zinc indium tin arsenide (ZnIn2SnAs4) (I-42m) / DFT (LDA) / formation enthalpy -0.18 eV atom⁻¹
LaAg3Al intermetallic (Cm) / DFT (LDA) (remark: doubtful: it includes the strain energy of another functional's geometry) / formation enthalpy -0.25 eV atom⁻¹
barium zirconium lead oxide (Ba2ZrPbO6) (I4/m) / vdW-DF-cx / formation enthalpy -2.78 eV atom⁻¹
TiNbPt6 (P4/mmm) / DFT-PBEsol / formation enthalpy -0.71 eV atom⁻¹
CdHg3S2Te2 (Amm2) / DFT-PBEsol / formation enthalpy -0.22 eV atom⁻¹
HgGeSb2 (R-3m) / LAK / formation enthalpy 0.34 eV atom⁻¹
Ti4MoAl (P4/mmm) / DFT-PBEsol / formation enthalpy -0.16 eV atom⁻¹
Hf4TeSe3 (I4mm) / rVV10 / formation enthalpy -0.87 eV atom⁻¹
Ti2CuAl (Pmmm) / DFT-r2SCAN / formation enthalpy -0.25 eV atom⁻¹
Zn2SnGeBi4 (I-4) / r2SCAN+D3(BJ) (remark: doubtful: it includes the strain energy of another functional's geometry) / formation enthalpy 0.13 eV atom⁻¹
calcium magnesium gallium nitride (CaMg2Ga2N4) (Cm) / PBEsol+D3 / formation enthalpy -1.04 eV atom⁻¹
Ba2Pb2SbSe2Br (I4/mmm) / DFT-r2SCAN / formation enthalpy -1.30 eV atom⁻¹
Pd2Al3Sn intermetallic (Pn-3m) / vdW-DF-cx (remark: doubtful: it includes the strain energy of another functional's geometry) / formation enthalpy -0.47 eV atom⁻¹
Sr2In intermetallic (I4/mmm) / rev-vdW-DF2 / formation enthalpy -0.33 eV atom⁻¹
Pt5InSi (P4/mmm) / DFT-PBEsol / formation enthalpy -0.55 eV atom⁻¹
MgYAu2Ga2 intermetallic (P-3m1) / DFT-PBEsol / formation enthalpy -0.67 eV atom⁻¹
CdZn5S4Te2 (P3m1) / DFT-r2SCAN / formation enthalpy -0.75 eV atom⁻¹
Ti2MoC2Si (P63mc) / rSCAN / formation enthalpy -0.75 eV atom⁻¹
TiNbCoAl5 intermetallic (P4/mmm) / PET-OMat-S (machine-learned potential) / formation enthalpy -0.30 eV atom⁻¹
B3AlPSb3 (R3m) / DFT-HSE06 / formation enthalpy 0.32 eV atom⁻¹
PbGe4SeTe4 (I4/mmm) / DFT-PBEsol / formation enthalpy -0.16 eV atom⁻¹
yttrium rhodium carbide (YRhC2) (Amm2) / DFT-HSE06 (remark: doubtful: it includes the strain energy of another functional's geometry) / formation enthalpy -0.50 eV atom⁻¹
BaIr2Ni (R3m) / DFT-r2SCAN / formation enthalpy -0.18 eV atom⁻¹
indium aluminum antimonide (In3Al4Sb7) (R3m) / r2SCAN+D3(BJ)-ATM / formation enthalpy -0.21 eV atom⁻¹
Ni3As2O8 (P-1) / r2SCAN+rVV10 (remark: doubtful: it includes the strain energy of another functional's geometry) / formation enthalpy -1.26 eV atom⁻¹ [experiment: Ni3As2O8 (phase not stated): formation enthalpy = -1849.3 kJ/mol (298.15 K)]
luzonite Cu3AsS4 / DFT (LDA) (remark: doubtful: it includes the strain energy of another functional's geometry) / formation enthalpy -0.31 eV atom⁻¹ [experiment: Cu3AsS4 (phase not stated): formation enthalpy = -172.2 kJ/mol, or -0.2231 eV/atom (298 K, EMF)]
MgZn4S3Te2 (R3m) / DFT (LDA) / formation enthalpy -0.70 eV atom⁻¹
YRuAl (P-6m2) / r2SCAN+SOC / formation enthalpy -0.46 eV atom⁻¹
Cd4SnTe5 (R-3m) / r2SCAN+rVV10 / formation enthalpy -0.39 eV atom⁻¹
tantalum vanadium boride (Ta2VB4) (Immm) / RPA@r2SCAN / formation enthalpy -0.77 eV atom⁻¹
SrCuSF (P4/nmm) / PET-MAD-S 1.6 (machine-learned potential) / formation enthalpy -2.34 eV atom⁻¹
Al4NP3 (R3m) / DFT-HSE06 / formation enthalpy -0.66 eV atom⁻¹